Computed values

Sb in place of one Ru atom in the top plane of the Ru(10-10) surface was studied in rev-vdW-DF2, where its height of Sb above the clean surface's top atoms equals 0.44 Å, its displacement of Sb from the lattice site equals 0.44 Å, its distance from Sb to the nearest Ru equals 2.78 Å, its Bader charge of Sb equals 0.19 e and its largest displacement of a host atom equals 0.11 Å.
Sb in place of one Al atom in the top plane of the Al(111) surface was studied in rev-vdW-DF2, where its height of Sb above the clean surface's top atoms equals 0.67 Å, its displacement of Sb from the lattice site equals 0.67 Å, its distance from Sb to the nearest Al equals 2.98 Å, its Bader charge of Sb equals -0.71 e and its largest displacement of a host atom equals 0.08 Å.